DFT results

F₆Ni₂Rb (space group No. 227) / r²SCAN+U / Js: 0.27 T / DOS spin polarization at EF: 100 %
Rb₄S₁₃Tc₆ (space group No. 15) / r2SCAN meta-GGA / me* (DOS): 22 m_0 / effective conduction band density of states (300 K): 2.5e+21 cm^-3 / energy separation between the two lowest conduction bands: 0.00 eV / valence-band hole effective mass: 2.4 m_0 / density of states effective mass of holes: 2.9 m_0 / Nv at room temperature: 1.3e+20 cm^-3
Cs₄O₃S₄V₂ (space group No. 62) / HSE06 hybrid DFT / computed minimum direct energy gap: 2.85 eV / computed Eg (with SOC): 2.80 eV
Ba₃N₆Th₂U (space group No. 12) / r2SCAN meta-GGA / average net Bader charge per Ba atom: 1.20 e / average net Bader charge per Th atom: 2.31 e / average net Bader charge per U atom: 2.33 e / average net Bader charge per N atom: -1.76 e
C₁₀H₈F₂O₂ (space group No. 2) / r²SCAN+rVV10 / me* at 4° from b: 4.7 m_0 / me* (6° from [001]): 18 m_0 / conduction-band effective mass 4° off the bc-plane normal: 48 m_0
LuPPt (space group No. 187) / r2SCAN meta-GGA (remark: metallic, and in good metals electrons carry most of the heat) / bulk modulus divided by modulus of rigidity: 2.98 / longitudinal wave speed cL: 4.13 km/s / shear sound velocity: 1.99 km/s / Debye sound velocity vD: 2.23 km/s / Debye temperature θD: 253 K / amorphous limit of the lattice thermal conductivity: 0.65 W/m·K
AgTi₅Zn₄ (space group No. 123) / r2SCAN meta-GGA / orbital-resolved DOS at EF for Ti 3d (eV⁻¹ per Ti atom): 0.84 / orbital-resolved DOS at EF for Ag 4d (eV⁻¹ per Ag atom): 0.075 / orbital-resolved DOS at EF for Zn 3d (eV⁻¹ per Zn atom): 0.015
monohydrocalcite (CaCO₃·H₂O) / r²SCAN+rVV10 / electron effective mass in the ab plane: 0.86 m_0 / conduction-band effective mass along c: 1.1 m_0
Cs₄LiO₁₂Pu₃ (space group No. 87) / r²SCAN+U / Cs 5p orbital occupancy per atom: 5.9 / mean energy of the filled cesium 5p states measured from the valence band edge: -6.36 eV / Pu 6d orbital occupancy per atom: 1.6 / mean energy of the filled plutonium 6d states measured from the valence band edge: -3.57 eV / Pu 5f orbital occupancy per atom: 4.8 / mean energy of the filled plutonium 5f states measured from the valence band edge: -2.05 eV
BrOU (space group No. 166) / r²SCAN+rVV10 / Br 4p orbital occupancy per atom: 5.2 / occupied Br 4p band center relative to the Fermi level: -4.20 eV
BaFeLaO₄ (space group No. 107) / r²SCAN+U / electron effective mass in the ab plane: 11 m_0 / conduction-band effective mass along c: 4.2 m_0
BaIn2Sn4 (space group Cmmm) / r2SCAN meta-GGA / unscreened Drude plasma frequency ħω_p: 5.28 eV / unscreened plasma energy (minimum over polarisation directions): 3.21 eV / energy of the lowest-lying plasmon: 11.44 eV / localised surface plasmon Q factor (−ε1/ε2) for 633 nm light: 0.56 / opaque-surface solar absorptance α_sol: 28 % / visible light transmission (VLT) through a 10 nm film: 20 %